r2SCAN meta-GGA gives rhombohedral Br1 F2 Na1 in R-3m (under 15 GPa pressure) (remark: doubtful) a hole conductivity effective mass (directional harmonic mean) of 0.796 mₑ.
r2SCAN meta-GGA gives orthorhombic Al2 B3 In3 P8 in P222 (-1% equibiaxial strain in (010)) a hole conductivity effective mass (directional harmonic mean) of 0.257 mₑ, a strain energy per atom of 2.060 meV/atom and a ⟨σ∥⟩ (tension positive) of -1.743 GPa.
MS-PBEl predicts that monoclinic Pb5 S2 Se4 Sn1 in C2/m (remark: doubtful: the gap is so narrow that the bands may be inverted) has a hole conductivity effective mass (directional harmonic mean) of 0.109 mₑ.
GGA-PBEsol predicts that tetragonal Ba1 Bi2 Ca4 P2 Sr1 in I4mm has a hole conductivity effective mass (directional harmonic mean) of 0.373 mₑ, a G_Hill of 14.42 GPa, a Young's modulus (Voigt–Reuss–Hill average) of 37.03 GPa, an elastic tensor component C11 of 64.24 GPa and an elastic tensor component C12 of 22.51 GPa.
r2SCAN meta-GGA predicts that cubic N2 Rb1 V1 in Fd-3m (remark: doubtful) has a hole conductivity effective mass (directional harmonic mean) of 0.290 mₑ.
GGA-PBEsol gives SiO2 in P212121 (+1% biaxial strain in the (001) plane, other dimensions held) a hole conductivity effective mass (directional harmonic mean) of 1.734 mₑ, a strain energy per atom of 0.001 meV/atom and a ⟨σ∥⟩ (tension positive) of 0.378 GPa.
PBEsol+D3(BJ) gives rhombohedral Ca2 In1 O6 Sb1 in R3 a hole conductivity effective mass (directional harmonic mean) of 3.972 mₑ.
WC gives orthorhombic F8 Ta1 Tl1 in Amm2 a hole conductivity effective mass (directional harmonic mean) of 3.464 mₑ.